Computed values

crystal	space group	system	functional	remark	result
Pb2Sn2Se2TeS	Pmm2	-	DFT-r2SCAN	-	formation energy -0.48 eV per atom
Sc2Se3 (scandium(III) selenide)	Pnma	+1.5% (001) biaxial strain	DFT-HSE06	without LO-TO splitting	highest zone-center phonon 281 cm⁻¹
Ba3SrHf2S8	C2	-	DFT-PBEsol	-	mean electronic relative permittivity 4.981; long-wavelength refractive index (mean over directions) 2.232
BaCaBeSb2	Cmc2_1	-1.6% (100) biaxial strain	HISS	-	theoretical band gap 0.71 eV